Formula  Symmetry  System  Functional  Surface energy [J/m²]
Cu2 Ga5 Sr1(100) slab  Immm  outermost layer Cu2 Ga5 Sr1, subsurface Cu2 Ga5 Sr1  DFT (r2SCAN)  0.8
Nb5Mn4P4  I4/m  (100) surface, ending in half a plane of Nb over half a plane of P, half a plane of Nb and Nb  DFT (r2SCAN)  2.3